First-principles data

[r²SCAN+rVV10] C20H16Cl2O4 (space group P-1): Cl 3p orbital occupancy per atom = 5.1, mean energy of the filled chlorine 3p states measured from the valence band edge = -2.79 eV
[r²SCAN] ThLiNaS3 (space group P21/m): Th 6d orbital occupancy per atom = 2.3, Th 5f orbital occupancy per atom = 0.7, mean energy of the filled thorium 5f states measured from the valence band edge = -1.01 eV, S 3p orbital occupancy per atom = 4.9, mean energy of the filled sulfur 3p states measured from the valence band edge = -1.37 eV
[r²SCAN+U] RuMnCuO6 (space group C2/c): O 2p orbital occupancy per atom = 4.8, band center ε_2p − EF of occupied O states = -3.62 eV
[r²SCAN+U] CsNiPO4·6H2O (space group F-43m): Cs 5p orbital occupancy per atom = 6.0, mean energy of the filled cesium 5p states measured from the valence band edge = -6.51 eV, Ni 3d orbital occupancy per atom = 8.2, mean energy of the filled nickel 3d states measured from the valence band edge = -1.72 eV, H 1s orbital occupancy per atom = 0.4, mean energy of the filled hydrogen 1s states measured from the valence band edge = -7.03 eV
[r²SCAN] SnRhZr (space group P-62m): Zr 4d orbital occupancy per atom = 2.9, band center ε_4d − EF of occupied Zr states = -2.66 eV, Rh 4d orbital occupancy per atom = 8.4, band center ε_4d − EF of occupied Rh states = -3.06 eV, Sn 5s orbital occupancy per atom = 1.3, band center ε_5s − EF of occupied Sn states = -8.52 eV
[r²SCAN] SrIr2Zn3 (space group P6/mmm): Ir 5d orbital occupancy per atom = 8.7, band center ε_5d − EF of occupied Ir states = -2.19 eV, Zn 3d orbital occupancy per atom = 10, band center ε_3d − EF of occupied Zn states = -7.21 eV
[r²SCAN+rVV10] AgNa2ICl6 (space group P1): Ag 4d orbital occupancy per atom = 9.8, mean energy of the filled silver 4d states measured from the valence band edge = -2.26 eV, I 5p orbital occupancy per atom = 4.0, Cl 3p orbital occupancy per atom = 5.5, mean energy of the filled chlorine 3p states measured from the valence band edge = -2.70 eV
[r²SCAN+rVV10] C16H12N2 (space group P21/c): C 2p orbital occupancy per atom = 2.8, mean energy of the filled carbon 2p states measured from the valence band edge = -4.23 eV, H 1s orbital occupancy per atom = 0.7, mean energy of the filled hydrogen 1s states measured from the valence band edge = -5.00 eV, N 2p orbital occupancy per atom = 3.5, mean energy of the filled nitrogen 2p states measured from the valence band edge = -2.80 eV
[r²SCAN] Au3La2Ge (space group Fmmm): La 5d orbital occupancy per atom = 2.1, band center ε_5d − EF of occupied La states = -2.70 eV, La 4f orbital occupancy per atom = 0.2, band center ε_4f − EF of occupied La states = -2.02 eV, Au 5d orbital occupancy per atom = 9.6, band center ε_5d − EF of occupied Au states = -4.81 eV
[r²SCAN] AuSbP2O8 (space group C2/m): P 3p orbital occupancy per atom = 1.0, mean energy of the filled phosphorus 3p states measured from the valence band edge = -6.91 eV, O 2p orbital occupancy per atom = 4.9, mean energy of the filled oxygen 2p states measured from the valence band edge = -4.61 eV
[r²SCAN] Zn3Pd2Ca4 (space group C2/m): Pd 4d orbital occupancy per atom = 9.7, band center ε_4d − EF of occupied Pd states = -3.26 eV, Zn 3d orbital occupancy per atom = 10, band center ε_3d − EF of occupied Zn states = -7.31 eV
[r²SCAN] Ir3NiY2P4 (space group P-4m2): Y 4d orbital occupancy per atom = 2.2, band center ε_4d − EF of occupied Y states = -3.15 eV, Ni 3d orbital occupancy per atom = 8.9, band center ε_3d − EF of occupied Ni states = -2.13 eV, Ir 5d orbital occupancy per atom = 7.9, band center ε_5d − EF of occupied Ir states = -3.91 eV
[r²SCAN] Co2TiMg (space group P4/mmm): Ti 3d orbital occupancy per atom = 3.0, band center ε_3d − EF of occupied Ti states = -2.15 eV, Co 3d orbital occupancy per atom = 8.0, band center ε_3d − EF of occupied Co states = -1.92 eV
[r²SCAN] PdBiTeO6 (space group P-31c): Bi 6s orbital occupancy per atom = 1.8, mean energy of the filled bismuth 6s states measured from the valence band edge = -9.33 eV, Bi 6p orbital occupancy per atom = 1.2, mean energy of the filled bismuth 6p states measured from the valence band edge = -5.39 eV, Pd 4d orbital occupancy per atom = 8.2, mean energy of the filled palladium 4d states measured from the valence band edge = -3.63 eV
[r²SCAN] scheelite-type rubidium perrhenate: Rb 4p orbital occupancy per atom = 6.0, mean energy of the filled rubidium 4p states measured from the valence band edge = -7.38 eV, Re 5d orbital occupancy per atom = 3.9, mean energy of the filled rhenium 5d states measured from the valence band edge = -3.75 eV, O 2p orbital occupancy per atom = 4.7, mean energy of the filled oxygen 2p states measured from the valence band edge = -1.58 eV
[r²SCAN] RuSc2B6 (space group Pbam): Sc 3d orbital occupancy per atom = 1.8, band center ε_3d − EF of occupied Sc states = -3.55 eV, Ru 4d orbital occupancy per atom = 7.0, band center ε_4d − EF of occupied Ru states = -3.69 eV, B 2p orbital occupancy per atom = 2.6, band center ε_2p − EF of occupied B states = -4.82 eV
[r²SCAN+rVV10] Lu4Po3S4 (space group C2/m): Lu 5d orbital occupancy per atom = 1.9, Lu 4f orbital occupancy per atom = 14, mean energy of the filled lutetium 4f states measured from the valence band edge = -4.87 eV, Po 6p orbital occupancy per atom = 4.3, mean energy of the filled polonium 6p states measured from the valence band edge = -2.09 eV, S 3p orbital occupancy per atom = 4.7
[r²SCAN+rVV10] RbAt2F (space group P4/mmm): Rb 4p orbital occupancy per atom = 6.0, mean energy of the filled rubidium 4p states measured from the valence band edge = -11.02 eV, At 6p orbital occupancy per atom = 4.9, mean energy of the filled astatine 6p states measured from the valence band edge = -2.17 eV, F 2p orbital occupancy per atom = 5.7, mean energy of the filled fluorine 2p states measured from the valence band edge = -4.19 eV
[r²SCAN+U] Ce3Th2O9 (space group Cm): Th 5f orbital occupancy per atom = 0.6, band center ε_5f − EF of occupied Th states = -3.62 eV, O 2p orbital occupancy per atom = 4.7, band center ε_2p − EF of occupied O states = -3.91 eV
[r²SCAN] GaTlK2F6 (space group R-3): Ga 4s orbital occupancy per atom = 0.4, mean energy of the filled gallium 4s states measured from the valence band edge = -5.82 eV, Ga 4p orbital occupancy per atom = 0.6, mean energy of the filled gallium 4p states measured from the valence band edge = -3.81 eV, F 2p orbital occupancy per atom = 5.7, mean energy of the filled fluorine 2p states measured from the valence band edge = -2.48 eV
[r²SCAN] Ir3NiSr2Ge4 (space group P-4m2): Ge 4p orbital occupancy per atom = 2.9, band center ε_4p − EF of occupied Ge states = -3.77 eV
[r²SCAN] Sn2NiSc (space group Cmcm): Sc 3d orbital occupancy per atom = 1.8, band center ε_3d − EF of occupied Sc states = -1.86 eV, Ni 3d orbital occupancy per atom = 9.0, band center ε_3d − EF of occupied Ni states = -2.20 eV, Sn 5s orbital occupancy per atom = 1.4, band center ε_5s − EF of occupied Sn states = -8.27 eV
[r²SCAN] Ag4Zn (space group R-3m): Ag 4d orbital occupancy per atom = 9.9, band center ε_4d − EF of occupied Ag states = -4.90 eV, Zn 3d orbital occupancy per atom = 10, band center ε_3d − EF of occupied Zn states = -7.79 eV
[r²SCAN] sodium tetratitanate (space group C2/m): Ti 3d orbital occupancy per atom = 2.0, mean energy of the filled titanium 3d states measured from the valence band edge = -2.68 eV, O 2p orbital occupancy per atom = 4.9, mean energy of the filled oxygen 2p states measured from the valence band edge = -1.93 eV